{"compound": "clean (111) surface of copper in comparison with amorphous HfO2 bearing 6.7 OH per square nanometer", "system": "initial uptake of trimethylaluminium with no inhibitor, precursor at 10 Pa", "method": "transition-state theory on rev-vdW-DF2//r²SCAN+rVV10 (no better than guessing on published processes)", "remark": "this method missed its lab check on sticking probabilities; first steps on ideal surfaces, not a film's selectivity; one patch of a glass that a learned potential made; the limits are for a further step that takes 1 s or no time; this approach missed its lab check on selectivity; uptake on Cu(111) may be too high", "lower limit of log10 of the uptake rate on Cu(111) over that on HfO2 (150 °C)": -7.6, "lower limit of log10 of the uptake rate on Cu(111) over that on HfO2 (250 °C)": -7.1, "lower limit of log10 of the uptake rate on Cu(111) over that on HfO2 (350 °C)": -6.6, "upper limit of log10 of the uptake rate on Cu(111) over that on HfO2 (150 °C)": 0.0, "upper limit of log10 of the uptake rate on Cu(111) over that on HfO2 (250 °C)": -0.1, "upper limit of log10 of the uptake rate on Cu(111) over that on HfO2 (350 °C)": -0.5}